According to r²SCAN+rVV10, C12H6Br4 (No. 15) has a valence-band hole effective mass at an angle of 9° to c of 7.6 m₀, a b-axis hole effective mass of 8.0 m₀ and a m_h* (9° from a*) of 34 m₀.

At the r²SCAN+U+rVV10 level, Ti2ICl5 (Amm2) shows an effective mass of holes in the a direction of 0.93 m₀, a m*_h,∥c of 3.5 m₀ and a b-axis hole effective mass of 48 m₀.

According to r²SCAN+rVV10, KPt2Se3 (No. 166) has a hole effective mass m_h* in the (001) plane of 1.4 m₀ and a m*_h,∥c of 1.1 m₀.

At the r²SCAN+U level, F2Mn3O4 (No. 14) shows a m_h* (7° from a*) of 3.1 m₀, a b-axis hole effective mass of 3.3 m₀ and a valence-band hole effective mass at an angle of 7° to c of 5.7 m₀.

According to r²SCAN, KLi3O4Ti (No. 2) has an effective mass of holes in a direction inclined at 17° to [1−10] of 4.2 m₀, an effective mass of holes in a direction inclined at 25° to [11−1] of 6.3 m₀ and an effective mass of holes in a direction inclined at 9° to [011] of 9.1 m₀.

According to r²SCAN, PRhSe (No. 14) has an effective mass of holes in a direction inclined at 8° to [10−1] of 0.18 m₀, an effective mass of holes in a direction inclined at 9° to [101] of 0.41 m₀ and a b-axis hole effective mass of 0.87 m₀.

At the r²SCAN+rVV10 level, Cd2MgSe3 (No. 44) shows an effective mass of holes in the a direction of 0.49 m₀, a m*_h,∥c of 1.0 m₀ and a b-axis hole effective mass of 1.9 m₀.

At the r²SCAN level, zinc metaborate (ZnB2O4) (No. 15) shows a hole effective mass at 8 degrees from the crystallographic a direction of 1.4 m₀, a b-axis hole effective mass of 1.9 m₀ and a hole eff. mass (8° from ab-plane normal) of 4.1 m₀.

According to r²SCAN+rVV10, C10H2Cl4F3NO2 (No. 2) has an effective mass of holes in a direction inclined at 9° to [10−1] of 2.7 m₀, an effective mass of holes in a direction inclined at 21° to [1−10] of 16 m₀ and an effective mass of holes in a direction inclined at 27° to [111] of 26 m₀.

According to r²SCAN+rVV10, potassium lanthanum sulfide (KLaS2) (No. 194) has a hole effective mass m_h* in the (001) plane of 2.6 m₀ and a m*_h,∥c of 1.0 m₀.

According to r²SCAN+rVV10, Ge3H (No. 166) has a hole effective mass m_h* in the (001) plane of 0.28 m₀.

At the r²SCAN level, CaO5SiZr (No. 15) shows a m*_h,∥c of 0.55 m₀ and a hole effective mass along a* of 35 m₀.